{"compound": "amorphous InGaZnO4 (cooled at 3 K/ps)", "system": "O atom (bonded to 2 In and 1 Zn; 3.73 Å from the defect) at interstitial H (charge -1; as a hydroxyl; nearest metals Ga at 2.4 Å, In at 2.5 Å, Zn at 2.6 Å, In at 2.6 Å and Ga at 3.5 Å)", "method": "r2SCAN meta-GGA", "remark": "not checked against measurements; a learned potential made the glass; metals trap two of the electrons, and in HSE06 such forms are almost never as stable as charge +1; includes a lasting rearrangement of the glass; without the cell's charged background, about 0.2 eV higher per unit of positive charge; with the core hole its sign may differ", "initial-state oxygen 1s core-electron binding energy minus its mean value in the film without defects [eV]": -0.24, "initial-state O 1s core-level shift (CLS) from the same atom's binding energy in the pristine structure [eV]": -0.10}
{"compound": "CF2 adsorbed on α-cristobalite SiO2(101) with 2.4 OSiMe3 and 2.4 OH per nm²", "system": "coverage 0.61 per nm², intact", "method": "CCSD(T)-corrected RPA+rSE//r2SCAN+rVV10", "remark": "not checked against measurements; one of several forms of this termination; at best metastable, as a reacted form is lower in r2SCAN+rVV10", "ΔE_ads (negative means binding) [eV]": -0.31}